Computed values

Task: estimate the DFT (r2SCAN) result for calcium tantalum oxide (Ca$_{6}$TaO$_{8}$) [#225].
Answer: energy of formation -3.15 eV/atom

Q: What does hybrid DFT (HSE06) give for a neutral O monovacancy (V$_{O}$) (site 4 of 5) in UNa$_{2}$Te$_{2}$O$_{10}$ [#12] (pure-element reservoirs, 30-atom supercell) (remark: doubtful: it includes the strain energy of another functional's geometry)?
A: The defect formation energy is 1.68 eV.

Task: estimate the DFT (r2SCAN) result for a neutral Pd vacancy (site 1 of 3) in Zr3Pd5 [P4/mmm] (32-atom cell, Zr-rich).
Answer: defect formation energy 1.23 eV

Q: What does DFT (r2SCAN) give for Cd on the Hf site (Cd$_{Hf}$) in hafnium cobalt silicide (HfCoSi) [#62] (substitution level 1/8)?
A: The density of states within about 0.4 eV of the Fermi level is 0.637 states/eV per atom.

Task: estimate the r2SCAN+rVV10 result for the (110) surface of V3Ir [Fm-3m] (8.4 Å film).
Answer: surface energy 3.30 J/m2

Task: estimate the hybrid DFT (HSE06) result for AgTl$_{3}$Rb$_{2}$O$_{2}$S [#25] (remark: doubtful: it includes the strain energy of another functional's geometry).
Answer: energy of formation -0.49 eV/atom

Q: What does EAM (force field) give for the (100) face of intermetallic Fe$_{3}$Co [#129] (slab thickness = 7.0 Å)?
A: The surface energy is 1.84 J/m2.

Q: What does HSE12 give for the (001) face of Ag$_{2}$BaGeS$_{4}$ [#23] (slab thickness = 11.9 Å)?
A: The theoretical band gap is 2.65 eV.
Experimentally, bulk Ag2BaGeS4 (tetragonal, I-42m) has a band gap of 2.12 eV.

Task: estimate the PET-OMat-S (machine-learned potential) result for ordered Cs$_{0.5}$Li$_{0.5}$I [#71].
Answer: volume 44.3 Å³/atom

Task: estimate the vdW-DF2 result for the (110) face of intermetallic W$_{2}$Co$_{3}$Pt$_{4}$ [#12] (slab thickness = 10.3 Å).
Answer: net moment 0.26 μB/atom

Task: estimate the DFT (r2SCAN) result for Ce3UB3C5 [Pmm2] (remark: doubtful: the cell and its end members may not have kept one structure).
Answer: energy of mixing from U4B3C5 and Ce4B3C5 in the Pmm2 structure 17.99 meV/atom

Task: estimate the DFT (PBEsol) result for the (10$\bar{1}$0) face of hafnium zirconium molybdenum nitride (Hf$_{2}$ZrMo$_{3}$N$_{6}$) [#189] (slab thickness = 13.2 Å).
Answer: theoretical band gap 0.00 eV

Task: estimate the DFT (LDA) result for the (100) face of intermetallic TiMo$_{6}$ [#69] (slab thickness = 4.7 Å).
Answer: work function 4.23 eV

Q: What does DFT (r2SCAN) give for intermetallic SrPb$_{3}$ [#221]?
A: The bulk modulus is 40 GPa.

Task: estimate the MACE-MPA-0 (machine-learned potential) result for intermetallic Sc$_{4}$AgZn$_{5}$ [#123].
Answer: elastic constant C44 52.59 GPa, Poisson's ratio (Hill average) 0.272, longitudinal speed of sound in a polycrystal 4.419 km/s, transverse speed of sound in a polycrystal 2.473 km/s and elastic Debye temperature 312.1 K

Q: What does BEEF-vdW give for ordered ZrPdCuGa$_{0.5}$Al$_{0.25}$In$_{0.25}$ [#121]?
A: The density of states within about 0.4 eV of the Fermi level is 0.422 states/eV per atom.

Q: What does hybrid DFT (HSE06) give for the (010) face of Si$_{4}$C$_{3}$Ge [#31] (slab thickness = 11.5 Å)?
A: The theoretical band gap is 0.00 eV.

Q: What does DFT (PBEsol) give for the (001) face of cesium ytterbium iodide (CsYbI$_{3}$) [#62] (slab thickness = 8.3 Å)?
A: The surface energy is 0.18 J/m2.

Q: What does DFT (PBEsol) give for a neutral Sr monovacancy (V$_{Sr}$) in strontium platinum silicide (SrPt$_{3}$Si$_{2}$) [#194] (cell size N$_{atoms}$ = 36) (remark: doubtful)?
A: The density of states within about 0.4 eV of the Fermi level is 0.433 states/eV per atom.

Q: What does PBEsol+DMFT give for the (11$\bar{2}$0) face of intermetallic RuRh$_{3}$Co$_{2}$ [#156] (slab thickness = 4.0 Å)?
A: The largest lasting moment of a d shell in the paramagnet is 1.654 μB and the largest instantaneous moment of a d shell is 1.915 μB.

Q: What does DFT (r2SCAN) give for NaHClBr [Cm]?
A: The theoretical widest gap near the Fermi level is 5.356 eV and the theoretical gap between filled and empty levels is 5.356 eV.

Task: estimate the HSEsol result for the (100) face of beryllium zinc selenide (BeZn$_{3}$Se$_{4}$) [#121] (slab thickness = 13.8 Å).
Answer: electron affinity 4.80 eV

Task: estimate the hybrid DFT (HSE06) result for the (110) face of intermetallic Ta$_{4}$Ru$_{3}$Al [#123] (slab thickness = 10.6 Å) (remark: doubtful: it includes the strain energy of another functional's geometry).
Answer: surface energy 2.09 J/m2

Task: estimate the DFT (r2SCAN) result for the (10$\bar{1}$0) face of NiAs-type aluminum monophosphide (slab thickness = 18.6 Å).
Answer: mean distance to the nearest neighbour 2.490 Å, distance between the film's outermost nuclei 17.77 Å and shortest distance between two atoms 2.439 Å